CsTlY2S4 in #187 | r2SCAN+rVV10 | mean Bader charge on cesium atoms 0.78 e | mean Bader charge on thallium atoms 0.62 e | mean Bader charge on yttrium atoms 2.03 e | mean Bader charge on sulfur atoms -1.36 e
Na3Sc3RuO8 in #166 | r2SCAN | electron effective mass in the ab plane 11 m0
Mn3Fe5 in #65 | r2SCAN | d ln M/d ln V 0.88 | bulk modulus −V(∂P/∂V) 117 GPa
La2CuZnSi2 in #187 | r2SCAN | Fermi-level DOS projected onto La 5d orbitals (per eV per La atom) 1.44 | Fermi-level DOS projected onto La 4f orbitals (per eV per La atom) 0.079 | Fermi-level DOS projected onto Cu 3d orbitals (per eV per Cu atom) 0.15 | Fermi-level DOS projected onto Zn 3d orbitals (per eV per Zn atom) 0.015 | Fermi-level DOS projected onto Si 3p orbitals (per eV per Si atom) 0.30